Relaxed structures from a DFT study of an O vacancy holding one H in amorphous In-Sn oxide (In:Sn = 1:1)

They can include metastable forms and reference structures, such as a clean host or a free molecule. Learned potentials proposed many of the starting structures, and made any amorphous part.

A periodic cell (HIn28O97Sn28, charge +1), relaxed in r2SCAN:
154
Lattice="12.5874 0 0 0 12.5874 0 0 0 12.5874" pbc="T T T"
O 7.737 7.154 0.047
O 5.887 9.389 0.132
O 8.059 4.269 0.182
O 1.816 7.682 0.223
In 9.431 5.879 0.392
O 2.365 4.52 0.612
O 11.04 7.319 0.588
O 3.276 10.129 0.554
O 12.277 10.042 0.666
In 8.274 0.051 0.793
O 6.607 1.408 0.782
O 9.633 1.857 0.764
O 9.56 9.532 0.786
O 10.375 12.039 0.845
O 0.199 0.365 1.148
O 0.111 2.893 1.304
O 4.157 6.978 1.29
In 7.714 8.898 1.253
In 6.425 3.497 1.404
Sn 5.127 10.828 1.409
In 1.5 9.439 1.521
In 2.217 0.082 1.726
O 0.353 5.518 1.675
Sn 2.276 6.347 1.656
O 7.136 10.992 1.863
Sn 11.055 1.025 2.039
In 10.735 10.366 2.295
Sn 1.659 3.459 2.427
O 9.747 5.892 2.523
O 4.251 12.218 2.485
O 2.723 1.847 2.608
O 6.072 5.418 2.593
In 11.615 6.858 2.561
O 8.779 0.457 2.862
In 5.307 7.539 2.917
O 1.574 7.867 2.915
O 4.538 9.483 2.894
O 1.706 11.032 2.889
O 7.964 3.669 2.953
O 7.385 7.723 2.954
O 5.072 3.124 3.195
O 2.653 5.091 3.25
Sn 7.976 5.754 3.34
O 11.44 12.037 3.33
O 10.708 2.204 3.608
O 11.618 8.727 3.664
In 4.499 1.241 3.803
O 9.194 9.957 3.752
Sn 8.579 2.099 4.022
In 7.75 11.512 3.976
O 0.934 3.421 4.3
O 6.571 1.02 4.384
Sn 5.258 4.634 4.449
O 0.05 6.197 4.492
In 3.807 10.7 4.527
O 4.591 6.576 4.613
In 0.366 11.482 4.59
Sn 0.821 8.163 4.837
O 6.045 10.782 4.855
O 3.283 0.078 5.081
O 7.111 5.444 5.088
Sn 1.757 5.083 5.166
In 11.936 2.507 5.312
Sn 10.098 9.07 5.337
O 1.598 9.928 5.255
O 9.439 7.079 5.455
O 0.425 0.733 5.605
O 10.59 4.057 5.711
O 3.549 4.214 5.694
O 2.245 7.003 5.828
O 11.186 10.775 5.804
O 8.634 12.501 5.794
In 11.183 5.926 6.125
O 5.94 3.334 6.163
O 11.87 8.031 6.22
In 6.815 0.917 6.433
Sn 4.24 7.455 6.405
O 4.05 9.55 6.372
H 6.687 3.888 6.51
O 6.192 7.962 6.564
O 8.619 9.639 6.643
In 9.087 3.022 6.671
In 2.092 0.852 6.775
O 0.664 4.475 6.755
In 7.781 6.643 6.794
In 6.318 10.061 6.767
Sn 10.261 12.131 6.943
O 10.674 1.592 7.075
O 5.639 12.097 7.289
O 3.913 1.76 7.371
O 7.946 4.593 7.522
O 4.986 5.722 7.538
Sn 4.35 3.716 7.555
O 7.826 1.887 8.108
O 2.671 11.982 8.139
O 10.883 6.202 8.226
In 12.244 7.797 8.301
O 3.735 7.853 8.331
O 0.987 9.462 8.336
In 3.011 9.844 8.291
O 11.841 12.158 8.311
O 10.793 9.441 8.418
O 1.149 2.031 8.533
O 8.233 7.568 8.635
O 9.069 11.744 8.564
Sn 4.448 0.242 8.712
Sn 1.07 4.262 8.736
Sn 8.823 9.57 8.699
O 6.891 10.108 8.847
O 1.128 6.361 8.885
O 3.041 4.285 8.987
In 11.613 1.574 9.099
O 5.448 3.323 9.161
O 11.785 3.73 9.23
Sn 7.314 3.824 9.311
Sn 4.892 6.597 9.38
Sn 12.238 10.517 9.399
Sn 8.192 0.558 9.75
O 4.288 10.956 9.788
O 6.14 0.325 9.863
O 9.136 4.159 10.047
Sn 10.836 5.304 10.04
O 6.632 5.647 10.021
O 3.825 1.362 10.329
O 9.846 1.519 10.323
O 5.78 8.053 10.499
O 12.195 8.492 10.486
In 1.735 1.363 10.624
Sn 7.759 7.296 10.611
O 2.871 8.999 10.694
O 8.756 9.137 10.742
O 7.4 2.312 10.848
In 1.425 7.356 10.761
In 6.317 10.625 10.785
O 1.018 11.205 10.782
O 3.653 6.215 10.932
O 9.757 6.724 10.95
O 12.342 0.973 11.014
O 1.459 3.45 10.987
O 10.938 10.776 10.956
O 0.015 5.756 11.133
In 3.478 4.121 11.251
Sn 2.976 10.994 11.346
O 7.927 11.956 11.4
Sn 5.552 1.331 11.628
Sn 9.22 2.933 11.758
Sn 10.658 8.822 11.826
O 10.785 4.26 12.05
In 4.228 8.082 12.116
O 5.095 11.894 12.175
Sn 12.062 11.904 12.189
O 2.492 0.145 12.251
O 4.938 3.154 12.307
Sn 0.227 4.326 12.5

A periodic cell (HIn28O97Sn28, charge +1), relaxed in HSE06:
154
Lattice="12.5874 0 0 0 12.5874 0 0 0 12.5874" pbc="T T T"
O 7.729 7.143 0.011
O 5.871 9.421 0.109
O 8.066 4.247 0.175
O 1.776 7.702 0.246
In 9.42 5.869 0.362
O 2.369 4.582 0.629
O 11.003 7.318 0.582
O 3.268 10.155 0.572
O 6.602 1.417 0.746
O 9.621 1.807 0.721
O 12.26 10.046 0.689
In 8.245 0.04 0.772
O 9.537 9.5 0.799
O 10.334 11.991 0.853
O 0.128 0.4 1.159
In 7.679 8.886 1.2
O 0.177 2.934 1.291
O 4.128 7.035 1.303
In 6.413 3.486 1.385
Sn 5.113 10.852 1.402
In 1.494 9.463 1.531
In 2.178 0.122 1.718
O 0.336 5.562 1.677
Sn 2.254 6.383 1.67
O 7.124 10.993 1.857
Sn 10.96 0.945 2.066
In 10.721 10.313 2.299
Sn 1.672 3.486 2.444
O 9.707 5.891 2.499
O 4.241 12.244 2.464
O 2.715 1.865 2.609
O 6.04 5.404 2.57
In 11.571 6.849 2.561
O 8.759 0.465 2.856
O 7.935 3.652 2.933
In 5.28 7.554 2.927
O 7.348 7.709 2.89
O 1.608 7.903 2.929
O 4.584 9.527 2.922
O 1.649 11.081 2.853
O 5.066 3.132 3.204
O 2.626 5.118 3.253
Sn 7.93 5.741 3.273
O 11.401 11.983 3.339
O 10.686 2.18 3.589
O 11.615 8.694 3.664
In 4.508 1.249 3.786
O 9.212 9.923 3.787
Sn 8.535 2.102 4.026
In 7.792 11.477 3.968
O 0.931 3.439 4.314
O 6.573 1.046 4.41
Sn 5.268 4.636 4.458
O 0.058 6.205 4.499
O 4.619 6.574 4.623
In 3.886 10.725 4.561
In 0.357 11.475 4.577
Sn 0.829 8.161 4.831
O 6.101 10.818 4.91
O 7.137 5.472 5.044
O 3.332 0.083 5.081
Sn 1.76 5.099 5.175
O 1.585 9.932 5.223
In 11.926 2.474 5.261
Sn 10.124 9.063 5.376
O 9.492 7.092 5.519
O 0.458 0.735 5.574
O 3.541 4.23 5.693
O 10.642 4.029 5.764
O 2.268 7.017 5.809
O 11.188 10.771 5.824
O 8.657 12.462 5.785
O 5.919 3.41 6.138
In 11.222 5.91 6.15
O 11.909 8.033 6.234
In 6.851 0.815 6.433
Sn 4.247 7.452 6.413
O 4.065 9.542 6.362
H 6.681 3.922 6.504
In 9.095 2.996 6.645
O 6.201 7.945 6.572
O 8.636 9.632 6.668
In 2.104 0.853 6.763
O 0.695 4.56 6.785
In 7.806 6.64 6.776
In 6.345 10.03 6.797
Sn 10.263 12.116 6.962
O 10.68 1.56 7.065
O 5.635 12.069 7.323
O 3.901 1.766 7.375
Sn 4.345 3.72 7.547
O 7.962 4.576 7.491
O 4.942 5.733 7.552
O 7.838 1.85 8.069
O 2.687 11.98 8.103
O 10.934 6.194 8.245
In 12.266 7.802 8.313
O 3.77 7.888 8.332
In 3.011 9.856 8.271
O 11.828 12.143 8.332
O 10.806 9.442 8.431
O 0.999 9.467 8.389
O 1.153 2.035 8.538
O 8.241 7.567 8.622
O 9.058 11.737 8.564
Sn 4.436 0.253 8.709
Sn 1.089 4.29 8.745
Sn 8.84 9.559 8.713
O 1.151 6.382 8.938
O 6.908 10.088 8.875
O 3.05 4.262 9.002
In 11.629 1.571 9.09
O 5.488 3.294 9.096
O 11.825 3.729 9.249
Sn 7.329 3.825 9.28
Sn 4.893 6.603 9.38
Sn 12.232 10.516 9.425
Sn 8.194 0.565 9.738
O 4.249 10.969 9.802
O 6.135 0.329 9.854
O 9.149 4.127 10.021
Sn 10.844 5.282 10.042
O 6.643 5.64 9.974
O 3.82 1.339 10.331
O 9.849 1.515 10.303
O 5.798 8.024 10.499
O 12.169 8.489 10.502
In 1.736 1.401 10.636
Sn 7.767 7.278 10.585
O 2.884 8.988 10.74
O 8.808 9.093 10.735
O 7.406 2.309 10.819
In 1.396 7.388 10.8
In 6.28 10.677 10.766
O 0.997 11.147 10.831
O 3.686 6.219 10.938
O 9.732 6.663 10.934
O 12.36 0.929 10.986
O 1.474 3.466 11.021
O 10.939 10.774 10.978
O 0.003 5.759 11.146
In 3.458 4.164 11.305
Sn 2.952 10.988 11.362
O 7.914 11.96 11.378
Sn 5.549 1.342 11.601
Sn 9.222 2.921 11.743
Sn 10.649 8.831 11.839
O 10.787 4.239 12.046
In 4.252 8.08 12.105
O 2.449 0.14 12.249
O 5.087 11.92 12.174
Sn 12.049 11.904 12.207
O 4.935 3.157 12.283
Sn 0.228 4.356 12.517

A periodic cell (HIn28O97Sn28, charge +1), relaxed in r2SCAN:
154
Lattice="12.5874 0 0 0 12.5874 0 0 0 12.5874" pbc="T T T"
O 7.786 7.136 0.07
O 8.052 4.257 0.211
O 1.839 7.605 0.282
O 5.853 9.227 0.275
In 9.473 5.853 0.415
O 3.203 10.248 0.643
O 6.627 1.314 0.746
O 11.024 7.344 0.676
O 12.302 10.017 0.666
O 9.636 1.851 0.779
O 2.281 4.348 0.781
O 9.58 9.601 0.804
O 10.466 12.09 0.837
In 8.337 12.579 0.776
O 0.327 0.341 1.059
In 6.379 3.397 1.335
In 7.776 8.846 1.311
O 12.569 2.848 1.367
O 4.153 6.847 1.353
Sn 5.144 10.745 1.427
In 1.506 9.378 1.561
In 2.308 12.563 1.65
O 0.324 5.494 1.749
Sn 2.254 6.256 1.709
O 7.156 10.913 1.848
Sn 11.207 1.129 1.953
In 10.792 10.424 2.314
O 4.313 12.211 2.435
Sn 1.602 3.343 2.487
O 9.727 5.814 2.548
In 11.571 6.835 2.636
O 5.98 5.318 2.685
O 8.701 0.375 2.849
O 2.493 1.658 2.824
O 4.845 2.998 2.902
O 7.875 3.556 2.905
In 5.308 7.51 2.947
O 4.528 9.438 2.927
O 1.755 10.995 2.926
O 7.388 7.59 2.955
O 1.674 7.83 2.975
O 2.724 5.017 3.342
Sn 7.919 5.594 3.277
O 11.545 12.123 3.279
O 10.65 2.164 3.583
O 11.698 8.759 3.679
In 4.487 1.179 3.807
O 9.265 9.926 3.759
Sn 8.544 2.012 3.992
In 7.78 11.429 3.955
Sn 4.735 4.51 4.181
O 0.778 3.505 4.296
O 6.529 1.081 4.413
O 0.024 6.248 4.518
In 3.761 10.667 4.505
In 0.442 11.568 4.591
O 4.683 6.513 4.661
O 6.065 10.79 4.837
Sn 0.867 8.204 4.861
O 3.301 0.04 5.108
Sn 1.623 5.111 5.223
O 7.604 5.375 5.21
In 11.827 2.491 5.311
O 1.631 9.975 5.317
Sn 10.199 9.114 5.386
H 6.911 4.657 5.491
O 0.46 0.812 5.619
O 9.569 7.183 5.574
O 3.293 4.096 5.704
O 10.539 4.086 5.698
O 8.645 12.503 5.746
O 5.82 3.707 5.752
O 2.278 7.005 5.83
O 11.238 10.85 5.782
In 11.204 5.92 6.212
O 11.976 8.075 6.276
O 4.104 9.527 6.304
In 6.819 0.841 6.426
Sn 4.291 7.443 6.407
O 6.266 7.95 6.54
In 8.943 3.116 6.583
In 2.164 0.989 6.741
O 8.689 9.716 6.663
In 6.385 10.038 6.737
O 0.51 4.607 6.812
In 7.913 6.707 6.861
Sn 10.264 12.17 6.927
O 10.611 1.627 7.063
O 4.119 1.778 7.284
O 5.657 12.022 7.294
Sn 4.508 3.781 7.359
O 5.004 5.797 7.54
O 8.071 4.68 7.652
O 7.746 1.911 8.078
In 3.033 9.937 8.131
O 2.675 12.07 8.083
O 10.926 6.236 8.306
In 12.313 7.804 8.348
O 3.805 7.955 8.329
O 11.848 12.184 8.303
O 1.056 9.476 8.398
O 10.849 9.462 8.422
O 1.169 2.064 8.489
O 9.082 11.79 8.556
Sn 4.471 0.249 8.673
O 3.061 4.238 8.735
Sn 1.091 4.27 8.744
O 8.314 7.629 8.678
Sn 8.884 9.624 8.726
O 6.939 10.111 8.825
O 1.191 6.363 8.95
In 11.615 1.6 9.07
O 5.436 3.507 9.146
O 11.822 3.732 9.298
Sn 7.353 3.878 9.34
Sn 4.97 6.701 9.364
Sn 12.277 10.551 9.39
Sn 8.188 0.594 9.739
O 4.253 10.949 9.724
O 6.135 0.312 9.851
O 6.69 5.721 10.029
O 9.157 4.209 10.139
Sn 10.881 5.312 10.099
O 3.865 1.473 10.243
O 9.853 1.541 10.312
O 5.863 8.13 10.529
O 12.242 8.496 10.526
In 1.767 1.377 10.611
Sn 7.84 7.326 10.642
In 6.338 10.545 10.749
O 7.404 2.328 10.824
In 3.771 3.924 10.761
In 1.463 7.345 10.815
O 2.975 8.917 10.842
O 8.793 9.176 10.776
O 1.067 11.194 10.794
O 1.599 3.497 10.938
O 3.786 6.106 10.882
O 10.972 10.782 10.946
O 12.376 0.976 10.976
O 9.827 6.759 11.002
O 0.048 5.754 11.207
Sn 3.024 10.929 11.347
O 7.927 11.958 11.374
Sn 5.554 1.23 11.632
Sn 9.232 2.933 11.778
Sn 10.715 8.838 11.881
O 10.827 4.244 12.098
O 5.139 11.745 12.129
O 2.653 0.18 12.169
O 4.95 3.081 12.238
In 4.301 7.914 12.166
Sn 12.111 11.892 12.162
Sn 0.296 4.286 12.525

A periodic cell (HIn28O97Sn28, charge +1), relaxed in HSE06:
154
Lattice="12.5874 0 0 0 12.5874 0 0 0 12.5874" pbc="T T T"
O 7.827 7.156 0.049
O 8.047 4.236 0.164
In 9.457 5.835 0.41
O 1.702 7.582 0.37
O 6.55 1.351 0.565
O 9.62 1.813 0.674
O 10.967 7.356 0.718
O 9.557 9.606 0.748
O 12.293 10.002 0.705
In 8.296 12.585 0.681
O 2.202 4.326 0.835
O 3.08 10.322 0.802
O 10.464 12.089 0.793
O 5.729 8.75 0.965
O 0.354 0.299 1.057
In 6.357 3.458 1.346
O 12.545 2.811 1.372
O 4.034 6.726 1.406
In 7.843 8.776 1.412
Sn 5.137 10.617 1.539
In 1.453 9.351 1.617
In 2.358 12.513 1.61
O 0.249 5.469 1.796
Sn 2.158 6.233 1.768
O 7.173 10.87 1.807
Sn 11.184 1.107 1.899
In 10.803 10.393 2.239
O 4.372 12.243 2.343
Sn 1.571 3.286 2.516
O 9.68 5.796 2.536
O 5.979 5.33 2.669
In 11.504 6.8 2.67
O 8.593 0.43 2.756
O 2.503 1.625 2.776
O 4.813 3.036 2.886
O 7.869 3.572 2.865
In 5.286 7.561 2.864
O 7.393 7.564 3.044
O 1.698 7.837 3.041
O 1.721 11.025 3.008
O 4.554 9.529 3.192
O 11.472 12.092 3.236
Sn 7.892 5.595 3.308
O 2.657 4.981 3.37
O 10.621 2.13 3.519
In 4.522 1.172 3.748
O 11.719 8.709 3.699
O 9.335 9.814 3.695
In 7.989 11.373 3.866
Sn 8.491 2.032 3.974
Sn 4.695 4.558 4.156
O 0.764 3.455 4.33
O 6.501 1.286 4.452
O 0.013 6.215 4.542
In 3.441 10.682 4.501
O 4.642 6.559 4.606
In 0.332 11.561 4.587
Sn 0.853 8.161 4.887
O 6.39 11.133 5.05
O 3.34 0.082 5.097
Sn 1.601 5.088 5.236
O 7.611 5.37 5.225
In 11.754 2.447 5.255
Sn 10.253 9.056 5.376
O 1.532 9.967 5.371
H 6.86 4.688 5.515
O 0.43 0.8 5.594
O 9.626 7.131 5.564
O 8.824 12.496 5.628
O 5.774 3.872 5.744
O 3.272 4.116 5.716
O 10.531 4.031 5.774
O 11.241 10.812 5.779
O 2.269 6.996 5.855
O 4.11 9.555 6.219
In 6.849 0.446 6.274
In 11.213 5.861 6.263
O 11.994 8.045 6.303
Sn 4.275 7.455 6.374
O 6.26 7.92 6.507
In 8.891 3.01 6.575
O 8.745 9.608 6.628
In 2.145 1.051 6.682
In 6.349 9.973 6.717
In 7.949 6.722 6.82
O 0.519 4.67 6.851
Sn 10.326 12.164 6.928
O 10.647 1.597 7.08
O 4.051 1.841 7.295
Sn 4.505 3.828 7.354
O 5.571 11.948 7.405
O 8.087 4.645 7.622
O 4.909 5.868 7.599
O 7.735 1.68 7.903
In 3.033 10.055 8.028
O 2.626 12.149 8.029
O 10.985 6.252 8.339
O 3.885 8.115 8.297
O 11.876 12.163 8.326
In 12.383 7.804 8.361
O 10.922 9.455 8.437
O 1.167 2.099 8.499
O 1.121 9.475 8.463
O 9.104 11.74 8.498
Sn 4.405 0.327 8.656
O 3.051 4.241 8.745
O 8.337 7.604 8.66
Sn 8.955 9.587 8.668
O 6.992 10.034 8.741
Sn 1.088 4.277 8.755
O 1.22 6.367 9.036
In 11.665 1.603 9.06
O 5.489 3.544 9.102
O 11.841 3.75 9.346
Sn 7.353 4.065 9.344
Sn 4.97 6.865 9.373
Sn 12.33 10.548 9.423
Sn 8.215 0.622 9.608
O 4.16 11.017 9.676
O 6.084 0.339 9.87
O 6.672 5.851 10.011
O 9.16 4.298 10.147
Sn 10.919 5.346 10.123
O 3.886 1.611 10.231
O 9.845 1.603 10.222
In 6.311 10.698 10.518
Sn 7.874 7.4 10.643
O 5.899 8.224 10.638
O 12.258 8.476 10.55
In 1.8 1.387 10.675
O 7.425 2.417 10.67
O 8.868 9.188 10.708
In 3.693 4.047 10.752
O 3.825 6.173 10.866
In 1.46 7.371 10.899
O 1.117 11.116 10.877
O 12.418 0.918 10.95
O 1.596 3.496 10.982
O 9.856 6.79 11.012
O 3.063 8.852 11.017
O 11.021 10.755 10.958
O 0.05 5.751 11.262
O 7.949 12.023 11.252
Sn 5.639 1.594 11.418
Sn 3.115 10.854 11.425
Sn 9.246 2.953 11.722
Sn 10.705 8.801 11.859
O 2.787 0.168 12.128
O 10.819 4.244 12.106
O 5.141 11.117 12.133
O 5.016 3.342 12.155
Sn 12.15 11.853 12.164
In 4.385 7.809 12.256
Sn 0.269 4.28 12.567
